DFT results

Crystal & System & Method & Remark & Result \\
\hline
(112) slab of tetragonal MoSi$_{2}$ with one F atom substituted at the Mo site 5.0 Å below its Si-terminated surface & F displaced from the lattice site after relaxation & rev-vdW-DF2 & this method missed its lab check on pure metals & substitution energy ΔE$_{sub}$ (F source: HF gas minus 0.5 H$_{2}$, Mo sink: solid Mo) 4.13 eV \\
single Ag_Al defect 4.0 Å beneath the Al-terminated Al$_{3}$Ta(110) surface & - & rev-vdW-DF2 & this method missed its lab check on pure metals & formation energy of substitutional Ag on the Al site (referenced to the elemental solids) 1.26 eV \\